Calculated properties

compound	symmetry	system	method	electron affinity χ [eV]
ordered AlP0.5As0.5	P-6m2	(11-20) slab, 9.1-Å-thick slab	MVS	4.08